HSE06 gives Ba on the Al site in ordered In0.5Al0.5P (P-4m2, No. 115) a nearest-neighbour Ba–P distance, charge state +2 of 3.00 Å, an off-center displacement of Ba (charge state +2) of 0.84 Å, a nearest-neighbour Ba–P distance, charge state 0 of 2.88 Å, an off-center displacement of Ba (charge state 0) of 0.64 Å, a nearest-neighbour Ba–P distance, charge state -1 of 2.93 Å and an off-center displacement of Ba (charge state -1) of 0.59 Å.